First-principles data

At the LDA level, CsNa2SbO4 (I-42m) shows an electron band mass of 0.42 m_0.
According to r2SCAN, RuCo2Ni2 (R-3m) (+0.8% biaxial strain in the (0001) plane) has a lattice strain perpendicular to the (0001) planes of -0.489 %.
According to r2SCAN, AgCd2InS4 (I-42m) (remark: doubtful) has an εs of 9.3.
At the vdW-DF3-opt1 level, CdLaZnIn2 (I4mm) shows a ΔEf of -0.38 eV atom⁻¹.
According to MGGAC, ilmenite-type MnNiO3 ((0001) plane strained biaxially by -2%) has a largest single-site spin moment (m_max) of 2.704 μ_B. In the lab, unstrained MnNiO3 (R-3) shows an ordered moment of 2.2 μB (for Mn, neutron diffraction).
At the PBEsol level, CaAu2Sn2 (P2_1/m) shows a bulk modulus of 70 GPa.
At the PBEsol level, TaAuCo (P6_3/mmc) (remark: without LO-TO splitting) shows a highest optical phonon frequency at Γ of 220 1/cm.
According to PBEsol, La2Ni3Si (P-6m2) has a lowest zone-center optical phonon frequency (negative if imaginary) of 76.95 1/cm, a phonon resistivity ρph perpendicular to c at T = 300 K of 32.55 micro-ohm cm, a c-axis electron-phonon resistivity at 300 K of 63.43 micro-ohm cm, a λ of 0.273 and a 300 K electron mean free path of 5.630 nm.
According to HSE06, Pt3In2Cu (P-3m1) has a density of states within about 0.2 eV of the Fermi energy of 0.284 states/eV per atom.
At the LAK level, GaBNP (P3m1) (-3.6% biaxial strain in the (0001) plane) shows an average volume per atom of 11.3 Å3/atom.
According to HISS, W5Ag (Cmmm) has a density of states within about 0.2 eV of the Fermi energy of 0.488 states/eV per atom, a Voigt–Reuss–Hill shear modulus of 97.24 GPa, a polycrystalline Young's modulus (Hill) of 263.0 GPa, a νH of 0.352, a longitudinal wave velocity of the polycrystalline aggregate of 4.899 km/s and an isotropic aggregate VS of 2.340 km/s.
According to SevenNet-0 (machine-learned potential), HfSc3Ni2 (Fmm2) has a ΔEf of -0.35 eV atom⁻¹.
At the PBEsol level, ordered Mg0.5Zn0.5Zr (P4mm) shows a bulk modulus of 77 GPa.
According to rMS-RPBEl, Zr3Hf3Ge2Si (P-62m) has a ΔEf of -0.76 eV atom⁻¹.
According to r2SCAN, gallium tantalate (GaTaO4) (Cmmm) has a lowest zone-center optical phonon frequency (negative if imaginary) of 89.96 1/cm.
According to PET-OMat-S (machine-learned potential), Cu2CdSiSe3Te (Cm) (remark: without LO-TO splitting) has a highest optical phonon frequency at Γ of 376 1/cm.
According to PBEsol, ScAuF4 (P4/mmm) has a ΔEf of -2.54 eV atom⁻¹.
According to r2SCAN+rVV10, ordered ScAl0.5Ga0.5 (P4/mmm) (using the Sc2ZnGa cell parameters) has a density of states within about 0.2 eV of the Fermi energy of 0.379 states/eV per atom and an average vF of 4.308 10⁵ m/s.
According to MS2, CaCuSiGe2 (I4mm) (remark: doubtful: it includes the strain energy of another functional's geometry) has a ΔEf of -0.25 eV atom⁻¹.
According to HSE06, Nb2Ni (I4/mcm) (remark: without LO-TO splitting) has a highest optical phonon frequency at Γ of 336 1/cm.
At the MACE-MPA-0 (machine-learned potential) level, CdZn2STe2 (I-4m2) (+3% uniaxial strain along [001]) shows an average volume per atom of 28.7 Å3/atom.
At the WC level, AuLaO2 (R-3m) (using the AgLaO2 cell parameters) shows a lowest zone-center optical phonon frequency (negative if imaginary) of 84.19 1/cm.
At the PET-OMat-S (machine-learned potential) level, Mg2BiN (R-3m) shows a bulk modulus of 69 GPa.
According to r2SCAN, CsSrCO3F (P-6m2) ((11-20) plane strained biaxially by -0.75%) has an εs of 6.5.